Compound	Symmetry	System	Method	Calculated E_LUMO − E_HOMO [eV]
Zn2Ti3O8	C2/m	Sb substituting for Zn, 1 in 4	GW (G0W0@r²SCAN)	1.273
zirconium selenide (ZrSe3)	P2_1/m	Sn replacing Se (site 2 of 3), 1 out of 24	GFN1-xTB (tight binding)	0.000